slab model of the monoclinic HfO2 (010) surface (P21/c, free-standing, 6 cation layers), with 2 NH3 taken up on each face per 26 Å² cell by one-shot HSE06 on r2SCAN+rVV10 orbitals and geometries (remark: not checked against measurements) → surface formation energy (mean of both faces, relative to the crystal and free NH3 at 0 K) 0.81 J/m², energy measured from the monoclinic (P21/c) bulk and a reservoir of free NH3 at 0 K 221.6 meV per cation, E_ads per NH3 on the clean slab (negative if exothermic) -0.513 eV
slab model of the monoclinic ZrO2 (001) surface (P21/c, free-standing, 6 cation layers), with 2 HCl taken up on each face per 27 Å² cell by PBEsol on r2SCAN+rVV10 geometries (remark: not checked against measurements) → surface formation energy (mean of both faces, relative to the crystal and free HCl at 0 K) -0.17 J/m², energy measured from the monoclinic (P21/c) bulk and a reservoir of free HCl at 0 K -47.5 meV per cation, E_ads per HCl on the clean slab (negative if exothermic) -1.438 eV